Simulation summary

r²SCAN run on spinel zinc gallate (Fd-3m, cubic), (100) face finished: E_vac − E_VBM = 6.34 eV